Calculated properties

According to transition-state theory on optB88-vdW//r²SCAN+rVV10 (no better than guessing on published processes), the initial uptake of tetrakis(tert-butoxo)hafnium with no inhibitor on TiN(111), with a full layer of NH in the places of the next N versus amorphous HfO2 with 6.7 OH per nm² (10 Pa precursor partial pressure) (remark: r2SCAN+rVV10 missed its lab check on sticking probabilities; first steps on ideal surfaces, not a film's selectivity; one patch of a glass that a learned potential made; this approach missed its lab check on selectivity; uptake on NH-covered TiN may be too high) has a log10 of the uptake rate on NH-covered TiN over that on HfO2 (150 °C) of -5.4, a log10 of the uptake rate on NH-covered TiN over that on HfO2 (250 °C) of -6.3 and a log10 of the uptake rate on NH-covered TiN over that on HfO2 (350 °C) of -6.8.